Computed values

A C atom (in a molecule with no bond to the surface; bonded to H, 2 C and Pt; one of 4 alike) of intact adsorbed Pt(MeCp)Me3 on pristine NiAl (110) facet (coverage 1.08 per nm²) was studied in PBEsol ΔSCF on r2SCAN+rVV10 geometries (remark: not checked against measurements), where its core-level C 1s binding-energy shift (relative to C bonded to H, 2 C and Pt in gaseous Pt(MeCp)Me3, a mean over 4 such atoms, after adding the adsorbate-free surface's work function) equals -0.79 eV. A C atom (in a molecule with no bond to the surface; bonded to 3 H and C; one of 6 alike) of intact adsorbed Mo(NtBu)2(NMe2)2 on α-cristobalite SiO2(101) with 2.4 OSiMe3 and 2.4 OH per nm² (coverage 0.61 per nm²) was studied in r2SCAN ΔSCF on r2SCAN+rVV10 geometries (remark: not checked against measurements; one of several forms of this termination), where its core-level C 1s binding-energy shift (relative to C bonded to 3 H and C in gaseous Mo(NtBu)2(NMe2)2) equals -0.60 eV, its initial-state part of the C 1s shift (relative to C bonded to 3 H and C in gaseous Mo(NtBu)2(NMe2)2) equals -0.08 eV and its final-state (screening) part of the C 1s shift (relative to C bonded to 3 H and C in gaseous Mo(NtBu)2(NMe2)2) equals -0.52 eV. Within PBEsol ΔSCF on r2SCAN+rVV10 geometries, a C atom (in C4H10Ga; bonded to 2 H, C and Ga; C-C 1.54 Å, C-Ga 1.97 Å) of the adsorbed product of the step O-H* + GaEt3 → O-GaEt2* + C2H6 on OH-covered β-Ga₂O₃(010) (terminal hydroxyl density 5.8 nm⁻², bridging hydroxyl density 5.8 nm⁻²) (coverage 0.73 per nm²) (remark: not checked against measurements; the product may have lower forms) is found to have a C 1s CLS relative to C bonded to 2 H, C and Ga in gas-phase TEGa of -1.09 eV. Within HSE06 ΔSCF on r2SCAN+rVV10 geometries, a C atom (in a molecule with no bond to the surface; bonded to 3 H and C; one of 2 alike) of intact adsorbed Ru(EtCp)2 on amorphous HfO2 with 6.7 OH per nm² (coverage 0.84 per nm²) (remark: not checked against measurements; one small patch, and a learned potential made the glass) is found to have a core-level C 1s binding-energy shift (relative to C bonded to 3 H and C in gaseous Ru(EtCp)2) of -1.11 eV. A C atom (in C9H9O3Ru; bonded to 3 C and Ru; one of 2 alike) of the adsorbed product of the step Ru(dmbd)(CO)3 → C9H9O3Ru* + H* (Ru(dmbd)(CO)3 dissociates at a C-H bond of one of the diene's methyls; dmbd = 2,3-dimethylbutadiene) on (111) surface of platinum with 25% of its fcc hollows occupied by oxygen in a 2×2 superstructure (coverage 0.94 per nm²) was studied in RPBE ΔSCF on r2SCAN+rVV10 geometries (remark: not checked against measurements; the program warned about the relaxation's electronic state; the product may have lower forms), where its core-level C 1s binding-energy shift (relative to C bonded to 3 C and Ru in gaseous Ru(dmbd)(CO)3, after adding the adsorbate-free surface's work function) equals -1.27 eV. Within HSE06 ΔSCF on r2SCAN geometries, a C substitutional on O adjacent to an Y substitutional on Hf (CO–YHf) in ordered Hf₀.₅Zr₀.₅O₂ [Pc] (polar orthorhombic phase, Hf and Zr in alternate (001) planes, charge -1, on the O site with 2 Hf at 2.12 to 2.24 Å and 2 Zr at 2.15 to 2.26 Å, atom: C with 1 O at 1.58 Å, 1 Hf at 2.12 Å, 2 Zr at 2.12 to 2.32 Å and 1 Y at 2.45 Å, part of the defect) (remark: such values missed their lab check) is found to have a C 1s core-level binding energy shift relative to substitutional C on the O site in charge state -2 of 2.62 eV. A C atom (bonded to 3 H and N; one of 6 alike) of intact adsorbed ZrCp(NMe2)3 on pristine Ir(111) (coverage 0.98 per nm²) was studied in PBEsol ΔSCF on r2SCAN+rVV10 geometries (remark: not checked against measurements; at best metastable, as a reacted form is lower), where its C 1s XPS chemical shift vs. C bonded to 3 H and N in gas-phase CpZr[N(CH3)2]3 (adsorbate-free surface work function added) equals 0.03 eV. A C atom (in C2H3O2; bonded to 2 O and C) of reacted acetic acid (split into C2H3O2 (on Ta) and H (on O)) on amorphous Ta2O5 with 4.7 OH per nm² (coverage 0.79 per nm²) was studied in PBEsol ΔSCF on r2SCAN+rVV10 geometries (remark: not checked against measurements; one small patch, and a learned potential made the glass; the surface is metastable, as it has a lower form; other products may be lower), where its C 1s XPS chemical shift referenced to the C atom bonded to C and 2 O in the free AcOH molecule equals -2.08 eV. Within PBEsol ΔSCF on r2SCAN+rVV10 geometries, a C atom (bonded to H, C and 2 Co) of intact adsorbed dicobalt hexacarbonyl tert-butylacetylene on bare, distorted (100) surface of cubic TaN (coverage 0.65 per nm²) (remark: not checked against measurements; the thin slab distorts; the surface is metastable, as it has a lower form; a lower magnetic state wasn't used; partly dissociated, with a bond stretched by over 18%; the slab is probably too thin, so it may be 0.4 eV off) is found to have a core-level C 1s binding-energy shift (relative to C bonded to H, C and 2 Co in gaseous CCTBA, after adding the adsorbate-free surface's work function) of -3.20 eV. A C atom (bonded to 3 H and N; C-N 1.45 Å; one of 6 alike) of intact adsorbed Hf(NMe2)4 on Si0.5Ge0.5(100)-(2×1), with one Cl on each dimer atom (coverage 0.82 per nm²) was studied in HSE06 ΔSCF on r2SCAN+rVV10 geometries (remark: not checked against measurements; one random arrangement of the alloy; at best metastable, as a reacted form is lower), where its carbon 1s core-electron binding-energy shift relative to C bonded to 3 H and N in gaseous Hf(NMe2)4, averaged over 8 such atoms equals 0.10 eV. A C atom (in C2H6N; bonded to 3 H and N; one of 2 alike) of the adsorbed product of the step Sn(NMe2)4 → Sn(NMe2)3* + NMe2* on bare Ge(100) p(2×2) surface with tilted dimers (coverage 0.78 per nm²) was studied in PBEsol ΔSCF on r2SCAN+rVV10 geometries (remark: not checked against measurements; the product may have lower forms), where its C 1s binding energy shift with respect to C bound to 3 H and one N in gas-phase TDMASn equals -0.94 eV. A C atom (bonded to H and 2 C, and to Mo of the surface; one of 2 alike) of intact adsorbed CoCp2 on pristine Mo(110) (coverage 0.89 per nm²) was studied in RPBE ΔSCF on r2SCAN+rVV10 geometries (remark: not checked against measurements; partly dissociated, with a bond stretched by over 18%), where its C 1s BE shift from C with 4 bonded H neighbors in CH₄ vapor (WF of the adsorbate-free surface added) equals -2.69 eV.